r²SCAN gives the Al_{Mg}-B_{Mg} associate in rock-salt MgO (charge +2, Cs symmetry, atom: the defect's Al, with 6 O as neighbours) a largest wavenumber from the one-atom partial Hessian (rest of the lattice frozen) of 419 cm-1, a single-atom vibrational frequency along the axis of intermediate stiffness with all other atoms frozen of 412 cm-1 and an Einstein wavenumber along the softest principal axis (all other atoms fixed) of 382 cm-1.

r²SCAN predicts that the H_{i}-O_{i} associate in hexagonal La2O3 [P-3m1] (charge +1, at a 6-fold site of O, C1 symmetry, atom: the defect's O, with 1 O and 4 La as neighbours) has a largest wavenumber from the one-atom partial Hessian (rest of the lattice frozen) of 663 cm-1, a single-atom vibrational frequency along the axis of intermediate stiffness with all other atoms frozen of 377 cm-1 and an Einstein wavenumber along the softest principal axis (all other atoms fixed) of 285 cm-1.

HSE06 at r2SCAN's lattice gives Si_{Hf} in HfO2 [Pca21] (charge 0, C1 symmetry, atom: the defect's Si, with 6 O as neighbours) a highest local vibrational mode (LVM) frequency with only this atom allowed to move (96-site supercell, single-k-point sampling) of 514 cm-1.

r²SCAN gives the B_{Si}-B_{Si} associate in 3C-CSi (3C polytype, charge 0, Cs symmetry, atom: the defect's B with the shorter distance to its nearest C, with 4 C as neighbours) a largest wavenumber from the one-atom partial Hessian (rest of the lattice frozen) of 778 cm-1, a single-atom vibrational frequency along the axis of intermediate stiffness with all other atoms frozen of 665 cm-1 and an Einstein wavenumber along the softest principal axis (all other atoms fixed) of 445 cm-1.